Simulation summary

[HSE06] rhombohedral NiSrGe2 (#166), (11-20) slab, 8.0 Å film: DOS within ~0.2 eV of EF = 0.383 states/eV per atom
[r2SCAN] tetragonal SnIn (#141), (1 1 0) slab, 6.9 Å film: DOS within ~0.2 eV of EF = 0.380 states/eV per atom
[r2SCAN] tetragonal Y5Te (#123), (1 1 0) slab, 5.4 Å film: DOS within ~0.2 eV of EF = 1.323 states/eV per atom
[HSE06] orthorhombic SnInZr (#63), (0 0 1) slab, 8.3 Å film: DOS within ~0.2 eV of EF = 0.599 states/eV per atom
[r2SCAN] tetragonal VO (#129), (0 0 1) slab, 17.9 Å film: DOS within ~0.2 eV of EF = 0.790 states/eV per atom
[HISS+SOC] tetragonal PdTa5 (#123): DOS within ~0.2 eV of EF = 0.742 states/eV per atom
[PBEsol] MnFe2Ni (P4mm), (110) surface, 6.9 Å film (remark: doubtful): DOS within ~0.2 eV of EF = 1.218 states/eV per atom, spin polarization P close to the Fermi level = -22.82 %, maximum site-projected spin moment = 3.343 Bohr magnetons
[HSE06] La3RhAu, (110) film, about 12 Å thick (on the ordered crystal's own axes), with Y for the outermost La: DOS within ~0.2 eV of EF = 0.843 states/eV per atom
[LDA] MgAuIn (F-43m), (110) surface, 6.8 Å film: DOS within ~0.2 eV of EF = 0.532 states/eV per atom
[LDA] Ag3Zn3Ga2 (C2/m): DOS within ~0.2 eV of EF = 0.273 states/eV per atom
[r2SCAN] tetragonal Zn5Ag4Pd (#123): DOS within ~0.2 eV of EF = 0.287 states/eV per atom
[HSEsol] orthorhombic BiRhCa (#62), (1 1 0) slab, 7.9 Å film: DOS within ~0.2 eV of EF = 0.582 states/eV per atom
[r2SCAN+rVV10] tetragonal In2Sc3Mg (#123), (1 1 0) slab, 10.0 Å film: DOS within ~0.2 eV of EF = 0.932 states/eV per atom
[optB88-vdW] Ti5WGe2Si2 (Cmmm), (010) surface, 6.5 Å film: DOS within ~0.2 eV of EF = 0.812 states/eV per atom
[PBEsol] tetragonal PtTa2 (#139), (1 0 1) slab, 13.7 Å film: DOS within ~0.2 eV of EF = 0.832 states/eV per atom
[HSE06] orthorhombic ZnCa3 (#62), (0 1 0) slab, 9.9 Å film: DOS within ~0.2 eV of EF = 0.832 states/eV per atom